First-principles data

| formula | space group | method | formation energy from the elements [eV atom⁻¹] |
|---|---|---|---|
| Sr3PdCrO6 | C2/c | PBE+U | -2.40 |